Simulation summary

a regular Si-N bond near the interface of nitrided SiO2 on Si(001), 1.5 Å into the amorphous SiO2 from interface 1, total charge 0, reaction: Si-N + HF → Si-F + H-N
functional: r²SCAN + transition-state theory with a kT/h prefactor
remark: one path at one site in one model; may include a change elsewhere in the stack; not checked against measurements
log10 of the zero-point-energy-corrected forward reaction frequency in Hz (s⁻¹) at 125 °C: 4.7
log10 of the zero-point-energy-corrected forward reaction frequency in Hz (s⁻¹) at 400 °C: 8.3
decadic logarithm of the ZPVE-corrected rate constant of the reverse reaction in s⁻¹ at 125 °C: -3.5
decadic logarithm of the ZPVE-corrected rate constant of the reverse reaction in s⁻¹ at 400 °C: 3.4